First-principles data

Crystal  Space group  System  Method  E_strain [meV atom⁻¹]  Mean in-plane stress (negative in compression) [GPa]
Al6PAs2Sb3  P3m1  -0.75% isotropic strain within the (0001) plane  PET-OMat-S (machine-learned potential)  1.174  -0.955
ZnO  P3m1  +1.2% isotropic strain within the (0001) plane  PBEsol  2.451  2.774
CaIn2SnO6  R3  +1.5% biaxial strain parallel to (10-10), zero out-of-plane strain  r²SCAN  6.081  4.830
BaSr2CaSe4  Cmmm  -1.5% isotropic strain within the (010) plane  PET-OMAD-S (machine-learned potential)  5.026  -1.868